{"compound": "clean (110) surface of tungsten", "system": "surface W atom (bonded to 10 W, and to N of the adsorbate; 0.1 Å above the adsorbate-free surface's top heavy atom; one of 2 alike) beside intact adsorbed NO, adsorbed at a surface density of 0.88 × 10¹⁴ per cm²", "method": "r2SCAN+rVV10", "remark": "at best metastable, as a reacted form is lower", "lower end of the W–W bond-length range [Å]": 2.68, "maximum bond distance r_max(W–W) [Å]": 3.20, "bond length between surface W and adsorbate N [Å]": 2.04}